| formula | symmetry | system | method | remark | result |
|---|---|---|---|---|---|
| WSi₂ | I4/mmm, no. 139 | S interstitial, p(S₂) = 1 bar, compound formation neglected | r²SCAN | not checked against measurements | common logarithm of the equilibrium S-to-host atom ratio in solid solution at 100 °C -94.7; common logarithm of the equilibrium S-to-host atom ratio in solid solution at 400 °C -54.9; common logarithm of the equilibrium S-to-host atom ratio in solid solution at 800 °C -36.3 |
| B adatom on Mo(110) precovered with 24.0 B atoms per nm² | - | supercell area of 1.75 nm² | rev-vdW-DF2 | the search may have missed a lower arrangement of the layer | shortest bond between an B atom of the adsorbate and an B atom of the surface 1.63 Å; d(B_ads–Mo_surf), shortest 2.56 Å |